Simulation summary

At the PBEsol level, CaMgSb2 (Pmmn) shows an enthalpy of formation of -0.7 eV atom⁻¹.

At the GAM level, Y4HfC4N (I4/m) shows an enthalpy of formation of 0.1 eV atom⁻¹.

At the PBEsol level, YFeAl4 (Pmma) shows an enthalpy of formation of -0.5 eV atom⁻¹.

At the PET-OMat-S (machine-learned potential) level, a sheet of Hf2ZrTiTe8 (C2/m) (1 layer) (remark: doubtful: it includes the strain energy of another functional's geometry) shows an enthalpy of formation of -0.8 eV atom⁻¹.

At the HSE06 level, Sc4Pd5Ag (P4/mmm) (remark: doubtful: it includes the strain energy of another functional's geometry) shows an enthalpy of formation of -0.9 eV atom⁻¹.

According to HSE06, Ta6C5 (C2/m) (remark: doubtful: it includes the strain energy of another functional's geometry) has an enthalpy of formation of -0.8 eV atom⁻¹.

According to r²SCAN+D3(BJ), an atomically thin sheet of Hf3ZrSeTe7 (Cm) (1 ML) has an enthalpy of formation of -1.0 eV atom⁻¹.

According to PBEsol, MoWCoNi2Si4 (Cm) has an enthalpy of formation of -0.2 eV atom⁻¹.

According to r²SCAN, HfTa4C4 (I4/m) has an enthalpy of formation of -0.8 eV atom⁻¹.

At the LDA level, Ge2TeSe2S4 (C2/m) (remark: doubtful: it includes the strain energy of another functional's geometry) shows an enthalpy of formation of -0.2 eV atom⁻¹.

According to r²SCAN, Hf3Zr3TiN7 (I4mm) has an enthalpy of formation of -1.9 eV atom⁻¹.

According to r²SCAN, Zr2TiPdTe8 (Pm) (remark: doubtful: it includes the strain energy of another functional's geometry) has an enthalpy of formation of -0.8 eV atom⁻¹.

At the PET-OMat-S (machine-learned potential) level, MgIn2S2Te2 (C2) shows an enthalpy of formation of -0.6 eV atom⁻¹.

At the r²SCAN level, Co3Pd (I4/mmm) shows an enthalpy of formation of 0.0 eV atom⁻¹.

At the BEEF-vdW level, Ti2Ir2SiGe (Pmn21) (remark: doubtful: it includes the strain energy of another functional's geometry) shows an enthalpy of formation of -0.8 eV atom⁻¹.

At the r²SCAN+D3(BJ) level, Ba3Pb5O8 (I4mm) shows an enthalpy of formation of -1.9 eV atom⁻¹.

According to r²SCAN, ScNiAl2 (Cmcm) has an enthalpy of formation of -0.7 eV atom⁻¹.

At the PBEsol level, MgZrAl (P-62m) shows an enthalpy of formation of -0.2 eV atom⁻¹.

At the r²SCAN level, GaAl3As3Sb (Amm2) shows an enthalpy of formation of -0.5 eV atom⁻¹.

At the WC level, TiMnSb (P4/nmm) (remark: doubtful: it includes the strain energy of another functional's geometry) shows an enthalpy of formation of -0.4 eV atom⁻¹.

According to r²SCAN+rVV10, Ni3Bi2Te2 (C2/m) has an enthalpy of formation of -0.1 eV atom⁻¹.

At the PET-OMAD-S (machine-learned potential) level, KNaCd2Sb2 (P-3m1) shows an enthalpy of formation of -0.3 eV atom⁻¹.

At the rev-vdW-DF2 level, Ga4BAs4Sb (R3m) (remark: doubtful: it includes the strain energy of another functional's geometry) shows an enthalpy of formation of 0.0 eV atom⁻¹.

According to WC, K2Na2PdPtAs4 (C2/m) (remark: doubtful: it includes the strain energy of another functional's geometry) has an enthalpy of formation of -0.5 eV atom⁻¹.

According to PBEsol, Ga3AlSb2As2 (Amm2) has an enthalpy of formation of -0.2 eV atom⁻¹.

According to r²SCAN, YHo2Cs3Se6 (C2/m) (remark: not the ground state; doubtful: it includes the strain energy of another functional's geometry) has an enthalpy of formation of -2.0 eV atom⁻¹.

At the PBEsol level, K2Li3AgV2O8 (P-4) shows an enthalpy of formation of -2.1 eV atom⁻¹.

At the r²SCAN level, ordered In0.8Ga0.2N (Imm2) shows an enthalpy of formation of -0.2 eV atom⁻¹.

At the HSE06 level, YRu2GeSi (I4mm) (remark: doubtful: it includes the strain energy of another functional's geometry) shows an enthalpy of formation of -1.0 eV atom⁻¹.

According to optPBE-vdW, Nb6Mo5Al (Immm) (remark: doubtful: it includes the strain energy of another functional's geometry) has an enthalpy of formation of -0.1 eV atom⁻¹.

At the r²SCAN level, TiAg2Al (P4/mmm) shows an enthalpy of formation of 0.0 eV atom⁻¹.

At the PBEsol level, Sc5BiTe4 (Immm) shows an enthalpy of formation of -1.1 eV atom⁻¹.